DFT results

Calculations on RhPd3Te6 (R3) with DFT-PBEsol yield an electronic DOS in a window of about ±0.4 eV centered on the Fermi energy of 0.547 states/eV per atom. Calculations on the K2HgTe2(001) surface (C2/m) (t_film = 8.4 Å) with DFT-HSE06 yield a CBM depth below vacuum of 1.87 eV. Calculations on CaTaNO2 (Pmc21) with AM05 yield a volume per atom of 12.5 Å3/atom. Calculations on the (001) surface of Sc3Te2Se2 (C2/m) (13.6 Å film) with MACE-MPA-0 (machine-learned potential) yield a surface energy σ of 0.28 J/m^2. Calculations on the (110) surface of WPd3Cu2 (P4/mmm) (5.9 Å film) with MACE-MPA-0 (machine-learned potential) yield a surface energy σ of 1.80 J/m^2. With DSH, we obtain for Pt incorporated on the Sc sublattice in wolframite-type ScTaO4 (doped with 25% platinum) a calculated largest spacing between adjacent energy levels near the Fermi level of 2.621 eV, a calculated E_LUMO − E_HOMO of 2.621 eV, a net spin magnetic moment per cell of 1 Bohr magnetons and a highest spin moment of any atom of 0.635 Bohr magnetons. With HISS+SOC, we obtain for the Y4Ga2O(100) surface (I4/mmm) (t_film = 4.5 Å) (remark: doubtful: this k-mesh is coarse for a metal) a CBM depth below vacuum of 2.45 eV. With DFT-r2SCAN, we obtain for the CoAg3Cu2(100) surface (C2/m) (t_film = 8.2 Å) a net magnetic moment μ of 0.30 μ_B/atom.